optB88-vdW run on HfS2 (P-3m1), 1T polytype, in shear on (0001) along [2-1-10], other stresses relaxed (remark: not checked against measurements; the indices depend on the axes' setting, which may be turned 180° about c from the usual one) finished: critical engineering shear strain at the stress peak = 8.7 %
RPBE run on TiBaO₃ (No. 99), tetragonal perovskite phase, [101] shear on (010), remaining stresses relaxed to zero (remark: not checked against measurements; in r2SCAN the structure is unstable, or nearly so, even before it's strained; the structure may change to another form before the highest stress; the functionals may not fail in the same way; earlier instabilities weren't tested) finished: critical engineering shear strain at the stress peak = 35 %
GGA-PBEsol run on HfB₂ (No. 191), AlB₂-type crystal, [11̄00] shear loading on (0001), cell otherwise free to relax (remark: not checked against measurements; in r2SCAN an instability sets in before the peak) finished: critical engineering shear strain at the stress peak = 28 %
RPBE run on PtAl2 (Fm-3m), fluorite-type structure, in shear on (110) along [1-10], other stresses relaxed (remark: not checked against measurements; in r2SCAN an instability sets in before the peak; the crystal gives way abruptly) finished: critical engineering shear strain at the stress peak = 42.9 %